Calculated properties

1. cubic Pt₂LiH₆ [Fm3̄m]: r2SCAN H Bader charge -0.15 e